[r²SCAN] Ru6U2B in Fm-3m, No. 225: shear modulus = 101 GPa, modulus of elasticity = 267 GPa